DFT results

gaseous MoCl2(NCMe)2⁻, doublet, rearranged, anion of: bis(acetonitrile)dichloromolybdenum by ωB97X-D3(BJ) => shortest Mo-Cl distance 2.383 Å, shortest Mo-N distance 2.074 Å